Computed values

Ni in Fm-3m
functional: r2SCAN meta-GGA
maximum local magnetic moment: 0.81 μ_B
magnetization: 0.82 T
absolute spin polarisation at the Fermi level: 76 %
energy advantage of parallel spin alignment over the best alternative arrangement: 92 meV per magnetic atom
expt.: ordered moment 0.6 μB (fcc, for Ni, 0 K, neutron diffraction), saturation magnetisation 0.64 T (extrapolated to 0 K)

Hf2LiN3 in C2/m
functional: r2SCAN meta-GGA
density ρ: 9.90 g cm⁻³
ΔE vs. competing phases: 44 meV per atom
atomization energy per atom: 6.51 eV per atom